Simulation summary

Task: estimate the r2SCAN+rVV10 result for a P4mm KNbO₃(001) slab between two SrO-terminated SrRuO₃(001) electrodes held at the same potential (17 cation planes thick, ending in NbO2, cubic perovskite SrRuO3 strained to fit the film, abrupt single-domain model, planes counted from the interface that the polarization points away from) (remark: not checked against measurements).
Answer: DOS(EF) of cation plane 1 0.041 per eV per cation, DOS(EF) of cation plane 2 0.00093 per eV per cation, DOS(EF) of cation plane 3 0.0026 per eV per cation, DOS(EF) of cation plane 4 5.2e-05 per eV per cation, DOS(EF) of cation plane 5 0.0026 per eV per cation and DOS(EF) of cation plane 6 0.00010 per eV per cation

Task: estimate the r2SCAN+rVV10 result for a T-phase (P4mm) BaTiO₃ (001) layer between two grounded Pt (001) contacts (21 cation planes thick, ending in TiO2, fcc Pt strained to fit the film, abrupt single-domain model, planes counted from the interface that the polarization points away from) (remark: not checked against measurements).
Answer: DOS(EF) of cation plane 1 0.12 per eV per cation, DOS(EF) of cation plane 2 0.0078 per eV per cation, DOS(EF) of cation plane 3 0.010 per eV per cation, DOS(EF) of cation plane 4 0.00022 per eV per cation, DOS(EF) of cation plane 5 0.00080 per eV per cation and DOS(EF) of cation plane 6 1.1e-05 per eV per cation

Task: estimate the r2SCAN+rVV10 result for an MFM capacitor at V = 0 (film: Pca21 Hf₀.₅Zr₀.₅O₂ (001), both electrodes: TiN (111) with Ti termination) (4 cation planes thick, ordered alloy, rock-salt TiN strained to fit the film, abrupt single-domain model, polarization counted from cubic fluorite, polarity named as it started, planes counted from the interface that the polarization points away from) (remark: not checked against measurements; the film didn't stay uniform, so its phase and any polarization are only the starting ones).
Answer: DOS(EF) of cation plane 1 0.24 per eV per cation, DOS(EF) of cation plane 2 0.025 per eV per cation, DOS(EF) of cation plane 3 0.045 per eV per cation and DOS(EF) of cation plane 4 0.29 per eV per cation

Task: estimate the r2SCAN+rVV10 result for a short-circuited Re(0001)/Hf₀.₅Zr₀.₅O₂(001)/Re(0001) capacitor with a polar Pca2_1 film (8 cation planes thick, ordered alloy, hcp Re strained to fit the film, abrupt single-domain model, polarization counted from cubic fluorite, planes counted from the interface that the polarization points away from) (remark: not checked against measurements; the electrode is strained by up to 5.5%).
Answer: DOS(EF) of cation plane 1 0.15 per eV per cation, DOS(EF) of cation plane 2 0.0074 per eV per cation, DOS(EF) of cation plane 3 0.00035 per eV per cation, DOS(EF) of cation plane 4 3.1e-05 per eV per cation, DOS(EF) of cation plane 5 4.8e-05 per eV per cation and DOS(EF) of cation plane 6 0.00050 per eV per cation

Q: What does r2SCAN+rVV10 give for a short-circuited metal-ferroelectric-metal capacitor with (001)-oriented Pca21 ZrO₂ and RuAl(110) electrodes (8-cation-plane slab, RuAl of CsCl type strained in plane to fit the ferroelectric, abrupt interfaces, no domain walls, P taken relative to the cubic CaF2-type phase, planes counted from the interface where P points into the film) (remark: not checked against measurements)?
A: The DOS(EF) of cation plane 1 is 0.055 per eV per cation, the DOS(EF) of cation plane 2 is 0.0028 per eV per cation, the DOS(EF) of cation plane 3 is 0.00022 per eV per cation, the DOS(EF) of cation plane 4 is 1.6e-05 per eV per cation, the DOS(EF) of cation plane 5 is 4e-05 per eV per cation and the DOS(EF) of cation plane 6 is 0.00053 per eV per cation.

Task: estimate the r2SCAN+rVV10 result for a shorted capacitor of polar (Pca21) Hf0.5Zr0.5O2 (111) between Pt(111) electrodes (6 cation planes thick, ordered alloy, fcc Pt strained to fit the film, abrupt single-domain model, polarization counted from cubic fluorite, polarized from bottom to top, with one O vacancy just under cation plane 2 from the bottom (by its place in the cubic fluorite), on a site that is threefold in the bulk, one per 45 Å², neutral cell, planes counted from the interface that the polarization points away from) (remark: not checked against measurements; an electrode reconstructed; the defect is spread over several sites).
Answer: DOS(EF) of cation plane 1 0.049 per eV per cation, DOS(EF) of cation plane 2 0.0024 per eV per cation, DOS(EF) of cation plane 3 9.9e-05 per eV per cation, DOS(EF) of cation plane 4 0.00016 per eV per cation, DOS(EF) of cation plane 5 0.0029 per eV per cation and DOS(EF) of cation plane 6 0.044 per eV per cation

Task: estimate the r2SCAN+rVV10 result for a P4mm PbZr₀.₅Ti₀.₅O₃(001) slab between two VO₂-terminated SrVO₃(001) electrodes held at the same potential (17 cation planes thick, ending in PbO, ordered alloy, cubic perovskite SrVO3 strained to fit the film, abrupt single-domain model, planes counted from the interface that the polarization points away from) (remark: not checked against measurements).
Answer: DOS(EF) of cation plane 1 0.013 per eV per cation, DOS(EF) of cation plane 2 0.0059 per eV per cation, DOS(EF) of cation plane 3 0.00038 per eV per cation, DOS(EF) of cation plane 4 0.00011 per eV per cation, DOS(EF) of cation plane 5 9.7e-06 per eV per cation and DOS(EF) of cation plane 6 2.2e-06 per eV per cation

Q: What does r2SCAN+rVV10 give for a short-circuited W(110)/Hf₀.₅Zr₀.₅O₂(001)/W(110) capacitor with a polar Pca2_1 film (8 cation planes thick, ordered alloy, bcc W strained to fit the film, abrupt single-domain model, polarization counted from cubic fluorite, with 1/6 O removed for each outermost cation at its top interface, polarized toward the top interface, planes counted from the interface that the polarization points away from) (remark: not checked against measurements)?
A: The DOS(EF) of cation plane 1 is 0.11 per eV per cation, the DOS(EF) of cation plane 2 is 0.0056 per eV per cation, the DOS(EF) of cation plane 3 is 0.00031 per eV per cation, the DOS(EF) of cation plane 4 is 2.6e-05 per eV per cation, the DOS(EF) of cation plane 5 is 6.4e-05 per eV per cation and the DOS(EF) of cation plane 6 is 0.00088 per eV per cation.

Q: What does r2SCAN+rVV10 give for (0001)-oriented wurtzite AlN between short-circuited (110)-oriented WSi₂ electrodes (8 cation planes thick, tetragonal WSi2 strained to fit the film, abrupt single-domain model, planes counted from the interface that the polarization points away from) (remark: not checked against measurements; an electrode reconstructed)?
A: The DOS(EF) of cation plane 1 is 0.0066 per eV per cation, the DOS(EF) of cation plane 2 is 0.00049 per eV per cation, the DOS(EF) of cation plane 3 is 5e-05 per eV per cation, the DOS(EF) of cation plane 4 is 1e-05 per eV per cation, the DOS(EF) of cation plane 5 is 3.3e-05 per eV per cation and the DOS(EF) of cation plane 6 is 0.00044 per eV per cation.

Q: What does r2SCAN+rVV10 give for a shorted capacitor of wurtzite AlN (0001) between NbN(110) electrodes (8 cation planes thick, rock-salt NbN strained to fit the film, abrupt single-domain model, planes counted from the interface that the polarization points away from) (remark: not checked against measurements)?
A: The DOS(EF) of cation plane 1 is 0.0031 per eV per cation, the DOS(EF) of cation plane 2 is 0.00027 per eV per cation, the DOS(EF) of cation plane 3 is 3.4e-05 per eV per cation, the DOS(EF) of cation plane 4 is 8.3e-06 per eV per cation, the DOS(EF) of cation plane 5 is 3.4e-05 per eV per cation and the DOS(EF) of cation plane 6 is 0.00024 per eV per cation.

Q: What does r2SCAN+rVV10 give for a short-circuited Mo(110)/ZrO₂(001)/Mo(110) capacitor with a polar Pca2_1 film (4 cation planes thick, bcc Mo strained to fit the film, abrupt single-domain model, polarization counted from cubic fluorite, polarity named as it started, planes counted from the interface that the polarization points away from) (remark: not checked against measurements; the film didn't stay uniform, so its phase and any polarization are only the starting ones)?
A: The DOS(EF) of cation plane 1 is 0.095 per eV per cation, the DOS(EF) of cation plane 2 is 0.0064 per eV per cation, the DOS(EF) of cation plane 3 is 0.0068 per eV per cation and the DOS(EF) of cation plane 4 is 0.14 per eV per cation.

Q: What does r2SCAN+rVV10 give for a TiC(001)/P4mm-BaTiO₃(001)/TiC(001) capacitor under short-circuit boundary conditions (16 cation planes thick, ending in TiO2 below and BaO above, rock-salt TiC strained to fit the film, abrupt single-domain model, polarized toward the top interface, planes counted from the interface that the polarization points away from) (remark: not checked against measurements; the electrode is strained by up to 8.2%)?
A: The DOS(EF) of cation plane 1 is 0.091 per eV per cation, the DOS(EF) of cation plane 2 is 0.0016 per eV per cation, the DOS(EF) of cation plane 3 is 0.0046 per eV per cation, the DOS(EF) of cation plane 4 is 7.9e-05 per eV per cation, the DOS(EF) of cation plane 5 is 0.00023 per eV per cation and the DOS(EF) of cation plane 6 is 3.9e-06 per eV per cation.

Task: estimate the r2SCAN+rVV10 result for the Mo(110)/wz-AlN(0001)/Mo(110) heterostructure under short-circuit conditions (8 cation planes thick, bcc Mo strained to fit the film, abrupt single-domain model, polarized from bottom to top, with one N moved from the film's outermost layer into the electrode at the bottom interface, one per 42 Å², neutral cell, planes counted from the interface that the polarization points away from) (remark: not checked against measurements).
Answer: DOS(EF) of cation plane 1 0.021 per eV per cation, DOS(EF) of cation plane 2 0.0011 per eV per cation, DOS(EF) of cation plane 3 0.00011 per eV per cation, DOS(EF) of cation plane 4 1.7e-05 per eV per cation, DOS(EF) of cation plane 5 6.8e-05 per eV per cation and DOS(EF) of cation plane 6 0.00058 per eV per cation

Task: estimate the r2SCAN+rVV10 result for a shorted capacitor of wurtzite GaN (0001) between Ta-ended TaC(111) electrodes (8 cation planes thick, rock-salt TaC strained to fit the film, single domain, planes counted from the interface that the polarization points away from) (remark: not checked against measurements; an interface reacted).
Answer: DOS(EF) of cation plane 1 0.061 per eV per cation, DOS(EF) of cation plane 2 0.0056 per eV per cation, DOS(EF) of cation plane 3 0.00094 per eV per cation, DOS(EF) of cation plane 4 0.00037 per eV per cation, DOS(EF) of cation plane 5 0.0014 per eV per cation and DOS(EF) of cation plane 6 0.0048 per eV per cation

Task: estimate the r2SCAN+rVV10 result for a short-circuited capacitor of tetragonal P4mm BaTiO₃(001) with Rh-terminated RhAl(001) electrodes (16 cation planes thick, ending in TiO2 below and BaO above, CsCl-type RhAl strained to fit the film, abrupt single-domain model, polarized toward the top interface, reached by spontaneous reversal from the opposite polarity, planes counted from the interface that the polarization points away from) (remark: not checked against measurements; the electrode is strained by up to 5.7%).
Answer: DOS(EF) of cation plane 1 0.16 per eV per cation, DOS(EF) of cation plane 2 0.0061 per eV per cation, DOS(EF) of cation plane 3 0.0095 per eV per cation, DOS(EF) of cation plane 4 0.00016 per eV per cation, DOS(EF) of cation plane 5 0.00053 per eV per cation and DOS(EF) of cation plane 6 7e-06 per eV per cation

Q: What does r2SCAN+rVV10 give for a shorted capacitor of wurtzite GaN (0001) between Cu(111) electrodes (8 cation planes thick, fcc Cu strained to fit the film, abrupt single-domain model, planes counted from the interface that the polarization points away from) (remark: not checked against measurements)?
A: The DOS(EF) of cation plane 1 is 0.013 per eV per cation, the DOS(EF) of cation plane 2 is 0.0021 per eV per cation, the DOS(EF) of cation plane 3 is 0.00029 per eV per cation, the DOS(EF) of cation plane 4 is 7.9e-05 per eV per cation, the DOS(EF) of cation plane 5 is 0.00035 per eV per cation and the DOS(EF) of cation plane 6 is 0.0020 per eV per cation.

Task: estimate the r2SCAN+rVV10 result for a P4mm KNbO₃(001) slab between two SrO-terminated SrVO₃(001) electrodes held at the same potential (17 cation planes thick, ending in NbO2, cubic perovskite SrVO3 strained to fit the film, abrupt single-domain model, planes counted from the interface that the polarization points away from) (remark: not checked against measurements).
Answer: DOS(EF) of cation plane 1 0.57 per eV per cation, DOS(EF) of cation plane 2 0.0046 per eV per cation, DOS(EF) of cation plane 3 0.092 per eV per cation, DOS(EF) of cation plane 4 0.0014 per eV per cation, DOS(EF) of cation plane 5 0.086 per eV per cation and DOS(EF) of cation plane 6 0.0017 per eV per cation

Q: What does r2SCAN+rVV10 give for a shorted capacitor of polar (Pca21) Hf0.5Zr0.5O2 (001) between Ta-ended TaN(111) electrodes (8 cation planes thick, ordered alloy, rock-salt TaN strained to fit the film, abrupt single-domain model, polarization counted from cubic fluorite, polarized from bottom to top, with one O moved from the film's outermost layer into the electrode at the top interface, one per 79 Å², neutral cell, planes counted from the interface that the polarization points away from) (remark: not checked against measurements; an electrode reconstructed; the vacancy moved or changed its form; the defect is spread over several sites)?
A: The DOS(EF) of cation plane 1 is 0.24 per eV per cation, the DOS(EF) of cation plane 2 is 0.012 per eV per cation, the DOS(EF) of cation plane 3 is 0.0012 per eV per cation, the DOS(EF) of cation plane 4 is 0.00012 per eV per cation, the DOS(EF) of cation plane 5 is 5.6e-05 per eV per cation and the DOS(EF) of cation plane 6 is 0.00064 per eV per cation.

Q: What does r2SCAN+rVV10 give for a shorted capacitor of polar (Pca21) Hf0.5Zr0.5O2 (111) between Ru(0001) electrodes (6 cation planes thick, ordered alloy, hcp Ru strained to fit the film, abrupt single-domain model, polarization counted from cubic fluorite, with La in place of all the outermost cations and 1/2 O removed for each outermost cation at its top interface, polarized toward the top interface, planes counted from the interface that the polarization points away from) (remark: not checked against measurements)?
A: The DOS(EF) of cation plane 1 is 0.088 per eV per cation, the DOS(EF) of cation plane 2 is 0.0052 per eV per cation, the DOS(EF) of cation plane 3 is 0.00025 per eV per cation, the DOS(EF) of cation plane 4 is 0.00018 per eV per cation, the DOS(EF) of cation plane 5 is 0.0023 per eV per cation and the DOS(EF) of cation plane 6 is 0.092 per eV per cation.

Q: What does r2SCAN+rVV10 give for an MFM capacitor at V = 0 (film: Pca21 HfO₂ (001), both electrodes: RuO₂ (100) with O termination) (8 cation planes thick, rutile RuO2 strained to fit the film, abrupt single-domain model, polarization counted from cubic fluorite, planes counted from the interface that the polarization points away from) (remark: not checked against measurements; an electrode reconstructed)?
A: The DOS(EF) of cation plane 1 is 0.065 per eV per cation, the DOS(EF) of cation plane 2 is 0.0041 per eV per cation, the DOS(EF) of cation plane 3 is 0.00052 per eV per cation, the DOS(EF) of cation plane 4 is 4.1e-05 per eV per cation, the DOS(EF) of cation plane 5 is 2e-05 per eV per cation and the DOS(EF) of cation plane 6 is 0.00018 per eV per cation.

Task: estimate the r2SCAN+rVV10 result for a shorted capacitor of tetragonal (P4mm) BaTiO3 (001) between RuO2-ended SrRuO3(001) electrodes (17 cation planes thick, ending in BaO, cubic perovskite SrRuO3 strained to fit the film, abrupt single-domain model, with Pb in place of all the outermost cations at its top interface, polarized away from the top interface, planes counted from the interface that the polarization points away from) (remark: not checked against measurements).
Answer: DOS(EF) of cation plane 1 0.050 per eV per cation, DOS(EF) of cation plane 2 0.042 per eV per cation, DOS(EF) of cation plane 3 0.0014 per eV per cation, DOS(EF) of cation plane 4 0.0016 per eV per cation, DOS(EF) of cation plane 5 3.9e-05 per eV per cation and DOS(EF) of cation plane 6 9e-05 per eV per cation

Task: estimate the r2SCAN+rVV10 result for a P4mm BaTiO₃(001) slab between two IrO₂-terminated SrIrO₃(001) electrodes held at the same potential (17 cation planes thick, ending in BaO, cubic perovskite SrIrO3 strained to fit the film, abrupt single-domain model, planes counted from the interface that the polarization points away from) (remark: not checked against measurements).
Answer: DOS(EF) of cation plane 1 0.024 per eV per cation, DOS(EF) of cation plane 2 0.014 per eV per cation, DOS(EF) of cation plane 3 0.0012 per eV per cation, DOS(EF) of cation plane 4 0.00028 per eV per cation, DOS(EF) of cation plane 5 1e-05 per eV per cation and DOS(EF) of cation plane 6 1e-05 per eV per cation

Task: estimate the r2SCAN+rVV10 result for a wurtzite-phase Al₀.₆₇Sc₀.₃₃N (0001) layer between two grounded Ti-terminated TiN (111) contacts (8 cation planes thick, ordered alloy with zigzag chains of the rarer cation, rock-salt TiN strained to fit the film, single domain, with 1/3 N added for each outermost cation at its top interface, polarized away from the top interface, planes counted from the interface that the polarization points away from) (remark: not checked against measurements; the electrode is strained by up to 5.6%; an interface reacted).
Answer: DOS(EF) of cation plane 1 0.027 per eV per cation, DOS(EF) of cation plane 2 0.0067 per eV per cation, DOS(EF) of cation plane 3 0.0015 per eV per cation, DOS(EF) of cation plane 4 0.00021 per eV per cation, DOS(EF) of cation plane 5 0.00023 per eV per cation and DOS(EF) of cation plane 6 0.0013 per eV per cation

Q: What does r2SCAN+rVV10 give for a short-circuited metal-ferroelectric-metal capacitor with (001)-oriented Pca21 HfO₂ and RuAl(110) electrodes (8-cation-plane slab, RuAl of CsCl type strained in plane to fit the ferroelectric, abrupt interfaces, no domain walls, P taken relative to the cubic CaF2-type phase, planes counted from the interface where P points into the film) (remark: not checked against measurements)?
A: The DOS(EF) of cation plane 1 is 0.062 per eV per cation, the DOS(EF) of cation plane 2 is 0.0028 per eV per cation, the DOS(EF) of cation plane 3 is 0.00019 per eV per cation, the DOS(EF) of cation plane 4 is 1.7e-05 per eV per cation, the DOS(EF) of cation plane 5 is 4.6e-05 per eV per cation and the DOS(EF) of cation plane 6 is 0.00055 per eV per cation.